{"compound": "bare RuAl(110)", "system": "ordered monolayer of C6H6O (R-OH → RO* + ½ H2, R = phenyl), 3.19 molecules per nm², 2 per cell", "method": "rev-vdW-DF2", "remark": "not checked against measurements; r2SCAN+rVV10's magnetism here may be an artefact; a ring has leant over, and binds through its carbons", "SAM formation energy per molecule vs the unfunctionalized surface and gas-phase precursor (negative if exothermic) [eV]": -1.52, "reaction energy per unit area relative to the uncoated surface and gas-phase molecules (negative = favorable) [eV/nm²]": -4.8}
{"compound": "bare rutile GeO2(110)", "system": "ordered monolayer of the sulfonic acid C18H38O3S (R-SO3H → RSO3* + H*, R = octadecyl, H* on a surface anion), 4.2 molecules per nm², 3 per cell", "method": "BEEF-vdW on rev-vdW-DF2 geometries", "remark": "not checked against measurements; sensitive to the slab's thickness; not every molecule is bonded to the surface; protons moved, so the layer isn't quite the equation's product", "SAM formation energy per molecule vs the unfunctionalized surface and gas-phase precursor (negative if exothermic) [eV]": -2.55}
{"compound": "bare SnO2(110) in the rutile structure", "system": "ordered monolayer of the phosphonic acid C7H9O3P (R-PO(OH)2 → RPO3H* + H*, R = benzyl, H* on a surface anion), 4.66 molecules/nm², 2 per cell", "method": "rev-vdW-DF2", "remark": "not checked against measurements; sensitive to the slab's thickness; not every molecule is bonded to the surface; a proton has passed between the heads, so the equation gives their average form", "SAM formation energy per molecule vs the unfunctionalized surface and gas-phase precursor (negative if exothermic) [eV]": -2.81, "reaction energy per unit area relative to the uncoated surface and gas-phase molecules (negative = favorable) [eV/nm²]": -13.1}
{"compound": "adsorbate-free Ir(111) surface", "system": "ordered monolayer of the alcohol C8H18O (R-OH → RO* + ½ H2, R = octyl), 4.49 molecules/nm², 2 per cell", "method": "r2SCAN+rVV10 on rev-vdW-DF2 geometries", "remark": "not checked against measurements; a thicker slab probably binds a little more strongly", "SAM formation energy per molecule vs the unfunctionalized surface and gas-phase precursor (negative if exothermic) [eV]": -0.63}
{"compound": "bare NiAl(110) surface", "system": "ordered monolayer of the phosphonic acid C12H24F3O3P (R-PO(OH)2 → RPO3H* + ½ H2, R = 12,12,12-trifluorododecyl), 2.89 molecules/nm², 1 per cell", "method": "BEEF-vdW on rev-vdW-DF2 geometries", "remark": "not checked against measurements", "SAM formation energy per molecule vs the unfunctionalized surface and gas-phase precursor (negative if exothermic) [eV]": -2.91, "Φ_bare [eV]": 4.91}
{"compound": "adsorbate-free Ta(110) surface", "system": "ordered monolayer of the sulfonic acid C4H10O3S (R-SO3H → RSO3* + ½ H2, R = butyl), 3.72 molecules/nm², 2 per cell", "method": "optB88-vdW on rev-vdW-DF2 geometries", "remark": "not checked against measurements", "SAM formation energy per molecule vs the unfunctionalized surface and gas-phase precursor (negative if exothermic) [eV]": -3.00}
{"compound": "bare AlN(10-10) surface", "system": "ordered monolayer of the thiol C10H5F17S (R-SH → RS* + H*, R = 1H,1H,2H,2H-perfluorodecyl, H* on a surface anion), 2.16 molecules/nm², 1 per cell", "method": "r2SCAN+rVV10 on rev-vdW-DF2 geometries", "remark": "not checked against measurements", "SAM formation energy per molecule vs the unfunctionalized surface and gas-phase precursor (negative if exothermic) [eV]": -4.22}
{"compound": "bare β-Ga2O3(010)", "system": "ordered monolayer of the amine C12H27N (R-NH2 → RNH2*, R = dodecyl), 2.91 molecules per nm², 2 per cell", "method": "BEEF-vdW on rev-vdW-DF2 geometries", "remark": "not checked against measurements; the uncoated surface has a lower, rebuilt form; includes a rearrangement of the surface", "SAM formation energy per molecule vs the unfunctionalized surface and gas-phase precursor (negative if exothermic) [eV]": -2.15}